Calculated properties

- corundum-type dititanium trioxide, Hf(Ti), 1 in every 16 substituted: PBEsol+DMFT largest lasting moment of a d shell in the paramagnet 0.226 μB, largest instantaneous moment of a d shell 1.363 μB